Calculated properties

amorphous oxide with a metal composition of In:Ga:Zn = 5:1:3, O atom (bonded to 3 In and 1 Zn; 3.40 Å from the defect) at an O vacancy with one H 3.8 Å away (charge -1; as H on metal; the missing O was bonded to 1 Ga and 2 Zn; the metals nearest to the vacant site are In at 1.6 Å, In at 1.8 Å, Zn at 1.9 Å, Zn at 3.5 Å and In at 3.6 Å) / r2SCAN (remark: such values missed their lab check; a learned potential made the glass; it may ionize in a larger cell; metals trap two of the electrons, and in HSE06 such forms are almost never as stable as charge +1) / oxygen-17 quadrupolar coupling C_Q 1.77 MHz / quadrupolar asymmetry 0.14
reaction Ru(tmm)(CO)3* → Ru(CH2C(CH)CH2)(CO)3* + H* on Al-terminated RuAl(100) precovered with 16.1 H per nm², 1.61 nm² cell, tmm: trimethylenemethane / harmonic transition-state theory on RPBE//rev-vdW-DF2 (remark: any barrier to entering the layer is left out; may be too fast, as any rise to the separated fragments isn't counted) / log₁₀ of the reaction probability per gas-surface collision at 300 °C, without blocking by the layer -12.7
amorphous In-Zn oxide (In:Zn = 1:5), In atom (neighbours O at 2.17, 2.18, 2.18, 2.20, 2.22 and 2.29 Å; nearest metal Zn at 3.15 Å), defect-free, quenched sample 4 / r2SCAN (remark: not checked against measurements; a learned potential made the glass) / initial-state In 1s core-level shift (CLS) from the mean In binding energy in the defect-free film -0.28 eV
diamond(111), with one H on each top C atom, after replacing 18.3 H per nm² by F, removal of one surface atom as CF2(g), 0.88 nm² cell / RPBE//r²SCAN+rVV10 (remark: not checked against measurements; an upper bound) / ΔE_removal at the most favorable site found, with any ligands drawn from the surface 6.00 eV
a-InGaZnO4:O_i, at a site where it rests at charge 0 as a peroxide ion, with O bonded to Ga at 1.95 Å, Ga at 2.16 Å, and O bonded to Zn at 1.99 Å, Ga at 2.03 Å, Fermi level at the conduction band minimum, against ½O2 / DD-PBE0 (remark: a learned potential made the glass; not checked against measurements, and a related check on crystals missed; one site in one model; includes a lasting rearrangement of the glass) / ΔEf (charge -2) -1.60 eV
fluorinated anatase TiO2(101), with 5.2 terminal F and 5.2 bridging F per nm², surface F atom (bonded to Mo of the adsorbate; 0.4 Å above the adsorbate-free surface's top heavy atom) beside reacted MoO2Cl2 (turned into Cl2FMoO2 (with F from the slab, on F and Ti)), coverage 0.86 per nm² / HSE06 ΔSCF on r²SCAN+rVV10 geometries (remark: its lab check passed, but had no case like this; other products may be lower) / F 1s core ionization energy (relative to the vacuum level of the surface with no adsorbate, calibrated using one experimental peak) 691.19 eV
Co(0001) with 1.2 F/nm² on the terrace, etch step *CoF + *F → CoF2(g) (the Co is an adatom, and takes F from the terrace), 0.84 nm² cell / RPBE//r²SCAN+rVV10 (remark: not checked against measurements; the initial surface has a lower form; the product is barely a minimum) / reaction energy with the adsorbed products as the final state 0.37 eV
β-Ga2O3 in C2/m, #12, beryllium-beryllium pair (Be_Ga–Be_Ga), charge -1, spin 1/2, on the Ga site with 4 O at a mean 1.84 Å and the Ga site with 4 O at a mean 1.84 Å, about Cs symmetry, nucleus: Ga with 6 O at 1.94 to 2.06 Å, 3.22 Å from the atom with the most spin / HSE06 (remark: the isotropic part lacks core polarization) / gallium-69 hyperfine parameter along the principal axis of weakest coupling -0.87 MHz / middle principal value of A(⁶⁹Ga) by magnitude -2.49 MHz / ⁶⁹Ga A-tensor eigenvalue of largest magnitude -2.55 MHz
4H-SiC, nitrogen-nitrogen pair (N_i–N_C), on the quasi-cubic site of C, net spin 0 μB at charge +2 and 1 μB at charge +1 / DD-r²SCAN (remark: the pair isn't bound at some charges) / mass-weighted displacement ΔQ between charge states +2 and +1 0.80 amu^½ Å / maximum displacement of any atom between the q = +2 and q = +1 geometries 0.09 angstrom
gaseous CoF(CO)3, name: tricarbonylfluorocobalt / ωB97M-V//ωB97X-D3(BJ) (remark: not checked against measurements; unsure, as CCSD(T) disagrees; a ground state's spin is unsure) / adiabatic EA 1.37 eV
Ti in P6_3/mmc, #194, palladium hopping between interstitial positions / optB86b-vdW on r²SCAN geometries (remark: the same calculation in r2SCAN missed its lab check; a lower path may be missing) / highest transition-state energy, with the substitutional dopant as the zero of energy 2.47 eV
the reaction Si2H6* → SiH3SiH2* + H* on Rh(211) precovered with 1.7 acac per nm², 1.78 nm² cell, acac: acetylacetonate / r²SCAN+rVV10//rev-vdW-DF2 (remark: the same calculation in rev-vdW-DF2 missed its lab check on clean surfaces' barriers; it may split as it lands; only an estimate, as no saddle converged; the slab's lower magnetic state isn't used) / Ea from the adsorbed reactant 1.83 eV
glassy GeSe, reaction Ge-Ge + HF → Ge-F + H-Ge of one molecule with one Ge-Ge bond, at one 2.59 Å bond picked for a low transition state, with the attacked Ge bonded to 2 Se and 1 Ge, and the leaving Ge to 3 Se and 1 Ge at angles of 107°, 116° and 122° to the bond / r²SCAN on r²SCAN+rVV10 geometries (remark: not checked against measurements; a learned potential made the glass) / reactant complex energy with respect to the isolated molecule and the empty glass 0.00 eV
SiH2CH3 adsorbed on Si-terminated CoSi2(111) precovered with 9.9 Cl per nm², 1.12 nm² cell / rev-vdW-DF2 (remark: this method missed its lab check on clean surfaces; the surface itself rearranges; the layer rearranges into a higher form than its reference, and a lower one may exist; an adsorbed state may be short-lived; the layer has a lower arrangement that the search missed; may include a further rebuilding of the surface) / formation energy relative to CH4(g), SiH4(g) and H2(g) 0.95 eV / coverage-induced change in adsorption energy from the clean surface (positive if weaker) 1.59 eV
reaction Ni(dmap)2* → Ni(CH3N(CH3)CH2C(CH3)O)(dmap)* + H* on Ni/Si-terminated NiSi(111), dmap: 1-dimethylamino-2-propoxide / RPBE//rev-vdW-DF2 / Ea from the adsorbed reactant 2.04 eV / Ea,app (from the gas-phase reactant) -0.68 eV
hydroxylated monoclinic (-111) HfO2 with surface densities of 2.3 × 10¹⁴ cm⁻² terminal OH, 2.3 × 10¹⁴ cm⁻² bridging OH and 2.3 × 10¹⁴ cm⁻² H2O, C atom (in C4H10AlO; bonded to 3 H and Al) of the adsorbed product of the step O-H* + AlMe2(OiPr) → O-AlMe(OiPr)* + CH4, coverage 0.76 per nm² / HSE06 ΔSCF on r²SCAN+rVV10 geometries (remark: not checked against measurements; the product may have lower forms) / C 1s binding energy shift relative to C bonded to 3 H and Al in gas-phase AlMe2(OiPr) -0.93 eV
reaction Al(EtCp)I2* → AlI2* + (EtCp)* on Al/Ir-terminated IrAl(110) / optB88-vdW//rev-vdW-DF2 (remark: the same calculation in rev-vdW-DF2 missed its lab check; further bonds break past the saddle) / Ea,app (from the gas-phase reactant) -2.78 eV
chlorine-covered α-cristobalite SiO2(101) at 4.9 Cl atoms/nm², etch step (*O)SiCl3 + Cl2(g) → *OCl + SiCl4(g) (Cl2 breaking the last Si-O back bond; once the site has reacted with 2 HCl), 1.63 nm² cell / r²SCAN+rVV10 (remark: this method missed its lab check on barriers; a lower path may exist) / intrinsic activation barrier (referenced to the adsorbed reactants) 2.72 eV / ΔETS vs. isolated reactants 2.45 eV / E(TS) − E(adsorbed products) 1.39 eV / overall reaction barrier, taken as the greatest climb from any state to a later one on the energy profile including desorption 2.72 eV
amorphous oxide with a metal composition of In:Ga:Zn = 2:3:1, O atom (bonded to 1 In, 1 Ga and 1 Zn; 3.23 Å from the defect) at interstitial H (charge -1; as H on metal; nearest metals Ga at 1.7 Å, In at 2.2 Å, Ga at 2.8 Å, Zn at 2.9 Å and In at 3.0 Å) / r2SCAN (remark: not checked against measurements; a learned potential made the glass; usually not the lowest form at this charge; includes a lasting rearrangement of the glass; without the cell's charged background, about 0.2 eV higher per unit of positive charge; with the core hole its sign may differ) / initial-state O 1s core-level shift (CLS) from the mean O binding energy in the defect-free film -0.14 eV / initial-state O 1s core-level binding energy shift relative to the same atom in the defect-free structure 0.05 eV
PtAl2 in Fm-3m, Os on Al's site / r2SCAN (remark: not checked against measurements) / defect formation energy of dissolved Os, chemical potentials fixed by bulk Os and bulk Al 2.70 eV
V_Mo at C11b MoSi2(101) surfaces terminated by Si, ideal cut, lowest-energy termination / RPBE (remark: the same calculation in r2SCAN missed its lab check on pure metals' adatoms; its lowest form is Si vacancy plus Si on Mo's site; a lower path may exist; may depend on the cell's size; may not be converged with the cell's size; uses lower magnetic states in which it wasn't relaxed; this ideal face wouldn't be stable in equilibrium) / diffusion barrier across [010] measured from the lowest-energy metastable state on the pathway 3.31 eV
amorphous In-Ga-Zn oxide (In:Ga:Zn = 5:1:6), Ga atom (bonded to 4 O; 3.90 Å from the defect) at an O vacancy holding one H (charge +1; as H on metal; the missing O was bonded to 2 In and 2 Zn; nearest metals Zn at 2.0 Å, In at 2.1 Å, In at 2.1 Å, Ga at 3.7 Å and Ga at 3.7 Å) / HSE06 on r²SCAN geometries (remark: such values missed their lab check; a learned potential made the glass; includes a lasting rearrangement of the glass) / gallium-71 quadrupolar coupling C_Q -14.8 MHz
fully strained Si0.5Ge0.5 epilayer on (001)-oriented silicon, Ge atom (bonded to 3 Si at 2.37 to 2.40 Å and 1 Ge at 2.44 Å; 3.9 Å from the defect's centre; 4.9 Å into the Si0.5Ge0.5 from the interface) at a Ge vacancy (charge 0; 2.1 Å into the Si0.5Ge0.5 from the interface) in a stack / HSE06 ΔSCF (remark: atoms' shifts narrowly missed their lab check; one small model of the interface) / Ge 2p binding energy shift referenced to the average in the interior of defect-free Si0.5Ge0.5 -0.12 eV
hydrogenated amorphous silicon carbide (a-SiC:H, 42 at.% H, Si40C44H60 cell), reaction Si-H + HBr → Si-Br + H2 of one molecule with one Si-H bond, at one 1.49 Å bond picked as typical, with the attacked Si bonded to 2 H and 2 C, and the leaving H to 1 Si / rev-vdW-DF2 on r²SCAN+rVV10 geometries (remark: not checked against measurements; the glass is a bond-switching model) / reactant complex energy with respect to the isolated molecule and the empty glass 0.43 eV